{"compound": "gaseous [Zn(NCO)2]2", "method": "PBE0-D3(BJ)", "closest Zn-N separation between the central atom and its ligands [angstrom]": 1.802, "max. Zn-N bond length (central atom to ligand) [angstrom]": 1.983, "partial charge on the central Zn from IAO population analysis [e]": 1.49, "Q_Bader of the central Zn [e]": 1.28, "internuclear distance between the central atoms [angstrom]": 2.891}